DFT results

With r2SCAN+rVV10, we obtain for a full inhibitor layer of butanethiol (bound by BuSH + OH* → C4H9S* + H2O) on amorphous SiO2 surface with an OH density of 4.1 nm⁻² (supercell area 1.45 nm², surface density 3.4 molecules per nm²) (remark: one patch of a glass that a learned potential made; the full layer is unfavourable at 200 °C and 100 Pa; the slab has a lower form; this layer may not form) an absolute energy of the slab's highest occupied level (vs. vacuum) of -5.33 eV and a lowest unoccupied state of the slab, referenced to vacuum of -1.08 eV.
With r2SCAN+rVV10, we obtain for the etch step (*Si)2(*SiF)SiF + HF(g) → (*Si)2SiF2 + *SiHF (HF breaking the Si-Si dimer bond; biaxially strained by +2%) on F-terminated Si(100)-(2×1) (one F per dimer atom) (lateral cell size: 1.23 nm²) (remark: its k-points omit Γ, so the gap may be too wide) a slab valence band maximum (VBM) including surface states, relative to vacuum, before reaction of -6.90 eV and a slab LUMO energy vs. vacuum before the reaction step of -5.51 eV.